Computed values

Q: What does rev-vdW-DF2 give for Pd_6 adsorbed on TMS-functionalized α-cristobalite SiO₂(101) (2.4 O-TMS and 2.4 OH groups per nm²) (most favorable adsorption geometry found, cluster unreacted with the surface) (remark: the same calculation in r2SCAN+rVV10 missed its lab check; may include a change of the surface itself; an atom lies within the surface)?
A: The E/atom above the bulk metal is 1.76 eV and the per-atom atomisation energy of the adsorbed cluster into gas-phase atoms, leaving the clean slab is 2.27 eV.

Q: What does r2SCAN+rVV10 give for Re_4 on single-layer MoTe₂ (most favorable adsorption geometry found, cluster unreacted with the surface) (remark: this method missed its lab check; rests on an intact structure that is metastable against reacting with the surface)?
A: The E/atom above the bulk metal is 3.90 eV, the per-atom atomisation energy of the adsorbed cluster into gas-phase atoms, leaving the clean slab is 4.06 eV and the E_frag (2 + 2 atoms, fragments adsorbed) is 4.85 eV.

Task: estimate the r2SCAN+rVV10 result for Rh(111)-supported Pd2 cluster (most favorable adsorption geometry found, cluster unreacted with the surface) (remark: this method missed its lab check; the slab's magnetism may be an artefact; this method wrongly makes the bulk metal magnetic).
Answer: E/atom above the bulk metal 0.58 eV